DFT results

wurtzite ZnO (P63mc), Mg on Zn's site, neutral, 1e20 defects/cm³, averaged over directions
functional: r²SCAN + T-matrix and Boltzmann transport
remark: this method missed its lab check
κ_L (300 K, defect mass perturbation only): 44.0 W m-1 K-1
lattice thermal conductivity at 300 K with defect scattering from force-constant changes only: 47.0 W m-1 K-1

wurtzite AlN (P63mc), As on N's site, charge +2, 2 unpaired electrons, no free-carrier scattering, averaged over directions
functional: HSE06 (partly with r²SCAN force constants) + T-matrix and Boltzmann transport
remark: the same calculation in r2SCAN missed its lab check on dopants that give free carriers; the defect's scattering is probably a little low; leaves out scattering by the defect's spin or reorientation; rough, as its electronic state depends on the k-points
lattice thermal conductivity κ_L (300 K, 1e17 defects/cm³): 336 W m-1 K-1
phonon heat conductivity for 1 × 10¹⁸ defects per cubic centimetre at 300 K: 309 W m-1 K-1
lattice thermal conductivity (LTC) with 1 × 10^19 defects/cm^3 at T = 300 K: 214 W m-1 K-1
κ_latt(300 K) at a defect concentration of 1×10²⁰ cm⁻³: 81.1 W m-1 K-1

Si (silicon), antimony at a substitutional site, defect charge +1, concentration 1e20 cm⁻³, carrier-phonon scattering not included
functional: HSE06 (partly with r²SCAN force constants) + T-matrix and Boltzmann transport
remark: the same calculation in r2SCAN missed its lab check on dopants that give free carriers
κ_L (300 K, defect mass perturbation only): 79.0 W m-1 K-1
lattice thermal conductivity at 300 K with defect scattering from force-constant changes only: 161 W m-1 K-1

4H-SiC (P63mc), Co on C's site, 4H polytype, quasi-cubic (k) C site, charge -1, Co relaxed off the site, like an interstitial beside a vacancy, no free-carrier scattering, 1e20 defects/cm³, averaged over directions
functional: r²SCAN + T-matrix and Boltzmann transport
remark: this method missed its lab check on dopants that give free carriers; the defect's scattering is probably a little low
phonon thermal conductivity k_ph at 300 K for a Casimir length of 20 nm: 21.0 W m-1 K-1
phonon thermal conductivity k_ph at 300 K for a Casimir length of 100 nm: 38.6 W m-1 K-1
phonon thermal conductivity k_ph at 300 K for a Casimir length of 1000 nm: 64.2 W m-1 K-1

bixbyite indium oxide (#206), substitutional yttrium impurity at the indium site, C2 site of the In sublattice, no net charge, 1x10^20 defects per cm^3
functional: PBEsol (partly with r²SCAN force constants) + T-matrix and Boltzmann transport
remark: the same calculation in r2SCAN missed its lab check
phonon thermal conductivity k_ph at 300 K for a Casimir length of 20 nm: 3.60 W m-1 K-1
phonon thermal conductivity k_ph at 300 K for a Casimir length of 100 nm: 6.05 W m-1 K-1
phonon thermal conductivity k_ph at 300 K for a Casimir length of 1000 nm: 10.2 W m-1 K-1

α-alumina (#167), substitutional silicon impurity at the aluminum site, charge state +1, free-carrier scattering neglected, defect concentration 1 × 10²⁰ cm⁻³, directionally averaged
functional: HSE06 (partly with r²SCAN force constants) + T-matrix and Boltzmann transport
remark: the same calculation in r2SCAN missed its lab check on dopants that give free carriers; the defect's scattering is probably a little low
phonon thermal conductivity k_ph at 300 K for a Casimir length of 20 nm: 12.3 W m-1 K-1
phonon thermal conductivity k_ph at 300 K for a Casimir length of 100 nm: 20.6 W m-1 K-1
phonon thermal conductivity k_ph at 300 K for a Casimir length of 1000 nm: 30.5 W m-1 K-1

MgO (magnesium oxide), substitutional chlorine impurity at the oxygen site, defect charge +1, concentration 1e20 cm⁻³, carrier-phonon scattering not included
functional: PBEsol (partly with r²SCAN force constants) + T-matrix and Boltzmann transport
remark: the same calculation in r2SCAN missed its lab check on dopants that give free carriers; the defect's scattering is probably a little low
phonon thermal conductivity k_ph at 300 K for a Casimir length of 20 nm: 16.4 W m-1 K-1
phonon thermal conductivity k_ph at 300 K for a Casimir length of 100 nm: 25.8 W m-1 K-1
phonon thermal conductivity k_ph at 300 K for a Casimir length of 1000 nm: 34.9 W m-1 K-1

diamond (carbon), interstitial iron atom, defect charge +1, spin moment 1 μ_B, phonon-electron scattering not included
functional: HSE06 (partly with r²SCAN force constants) + T-matrix and Boltzmann transport
remark: the same calculation in r2SCAN missed its lab check on dopants that give free carriers; leaves out scattering by the defect's spin or reorientation; from a small supercell, whose images affect the defect strongly
lattice thermal conductivity κ_L (300 K, 1e17 defects/cm³): 2570 W m-1 K-1
phonon heat conductivity for 1 × 10¹⁸ defects per cubic centimetre at 300 K: 2280 W m-1 K-1
lattice thermal conductivity (LTC) with 1 × 10^19 defects/cm^3 at T = 300 K: 1280 W m-1 K-1
κ_latt(300 K) at a defect concentration of 1×10²⁰ cm⁻³: 390 W m-1 K-1

monoclinic gallium oxide, substitutional platinum impurity at the gallium site, octahedral Ga site, +1 charge state, free-carrier scattering neglected, directionally averaged
functional: r²SCAN + T-matrix and Boltzmann transport
remark: this method missed its lab check on dopants that give free carriers; the defect's scattering is probably a little low
lattice thermal conductivity κ_L (300 K, 1e17 defects/cm³): 18.7 W m-1 K-1
phonon heat conductivity for 1 × 10¹⁸ defects per cubic centimetre at 300 K: 18.7 W m-1 K-1
lattice thermal conductivity (LTC) with 1 × 10^19 defects/cm^3 at T = 300 K: 18.5 W m-1 K-1
κ_latt(300 K) at a defect concentration of 1×10²⁰ cm⁻³: 16.6 W m-1 K-1
k_L (300 K, defect conc. 1e21 cm⁻³): 10.0 W m-1 K-1

zinc-blende GaAs (F-43m), Cl on As's site, charge +2, no free-carrier scattering
functional: r²SCAN + T-matrix and Boltzmann transport
remark: this method missed its lab check on dopants that give free carriers; the defect's scattering is probably a little low; rough, as a distortion around the defect is nearly unstable
lattice thermal conductivity κ_L (300 K, 1e17 defects/cm³): 42.4 W m-1 K-1
phonon heat conductivity for 1 × 10¹⁸ defects per cubic centimetre at 300 K: 41.3 W m-1 K-1
lattice thermal conductivity (LTC) with 1 × 10^19 defects/cm^3 at T = 300 K: 34.8 W m-1 K-1
κ_latt(300 K) at a defect concentration of 1×10²⁰ cm⁻³: 19.4 W m-1 K-1
k_L (300 K, defect conc. 1e21 cm⁻³): 7.01 W m-1 K-1

monoclinic zirconia, substitutional nitrogen impurity at the oxygen site, 1×10²⁰ defects per cm³ of charge -1 on 3-coordinated O sites, excluding scattering by free carriers, axes a, b, c in order of increasing length
functional: HSE06 (partly with r²SCAN force constants) + T-matrix and Boltzmann transport
remark: the same calculation in r2SCAN missed its lab check on dopants that give free carriers; the defect's scattering is probably a little low; the host's anharmonic force constants fit less well than usual
κ_ph (∥ a, 300 K): 10.6 W m-1 K-1
lattice contribution to the thermal conductivity along [010] at 300 K: 12.7 W m-1 K-1
κ_lat normal to the ab plane at 300 K: 9.31 W m-1 K-1

GaN (gallium nitride), substitutional chlorine impurity at the nitrogen site, defects of charge +2, no scattering by free electrons or holes, mean over crystal directions
functional: r²SCAN + T-matrix and Boltzmann transport
remark: this method missed its lab check on dopants that give free carriers; the defect's scattering is probably a little low
lattice thermal conductivity κ_L (300 K, 1e17 defects/cm³): 240 W m-1 K-1
phonon heat conductivity for 1 × 10¹⁸ defects per cubic centimetre at 300 K: 236 W m-1 K-1
lattice thermal conductivity (LTC) with 1 × 10^19 defects/cm^3 at T = 300 K: 207 W m-1 K-1
κ_latt(300 K) at a defect concentration of 1×10²⁰ cm⁻³: 120 W m-1 K-1
k_L (300 K, defect conc. 1e21 cm⁻³): 50.1 W m-1 K-1

monoclinic hafnium oxide, substitutional carbon impurity at the hafnium site, q = -4, C relaxed off-site to a vacancy–interstitial-like geometry, no electron–phonon scattering, defect density 1e20 cm⁻³, isotropic average
functional: HSE06 (partly with r²SCAN force constants) + T-matrix and Boltzmann transport
remark: the same calculation in r2SCAN missed its lab check on dopants that give free carriers; the host's anharmonic force constants fit less well than usual
κ_L (300 K, defect mass perturbation only): 12.2 W m-1 K-1

zinc-blende boron phosphide, substitutional chlorine impurity at the phosphorus site, defect charge +2, concentration 1e20 cm⁻³, carrier-phonon scattering not included
functional: r²SCAN + T-matrix and Boltzmann transport
remark: this method missed its lab check on dopants that give free carriers
κ_L (300 K, defect mass perturbation only): 457 W m-1 K-1
lattice thermal conductivity at 300 K with defect scattering from force-constant changes only: 175 W m-1 K-1

Ge (germanium), tellurium at a substitutional site, defect charge +2, concentration 1e20 cm⁻³, carrier-phonon scattering not included
functional: r²SCAN + T-matrix and Boltzmann transport
remark: this method missed its lab check on dopants that give free carriers
phonon thermal conductivity k_ph at 300 K for a Casimir length of 20 nm: 7.18 W m-1 K-1
phonon thermal conductivity k_ph at 300 K for a Casimir length of 100 nm: 14.3 W m-1 K-1
phonon thermal conductivity k_ph at 300 K for a Casimir length of 1000 nm: 24.7 W m-1 K-1

zinc-blende Ge0.5Si0.5, substitutional vanadium impurity at the silicon site, ordered cell, 1 × 10²⁰ defects per cm³, each with charge -1 and 2 unpaired electrons, no phonon scattering by free carriers
functional: PBEsol (partly with r²SCAN force constants) + T-matrix and Boltzmann transport
remark: the same calculation in r2SCAN missed its lab check on dopants that give free carriers; leaves out scattering by the defect's spin or reorientation; from a small supercell, whose images affect the defect strongly; the real, disordered material conducts heat much less well
phonon thermal conductivity k_ph at 300 K for a Casimir length of 20 nm: 6.86 W m-1 K-1
phonon thermal conductivity k_ph at 300 K for a Casimir length of 100 nm: 13.4 W m-1 K-1
phonon thermal conductivity k_ph at 300 K for a Casimir length of 1000 nm: 23.8 W m-1 K-1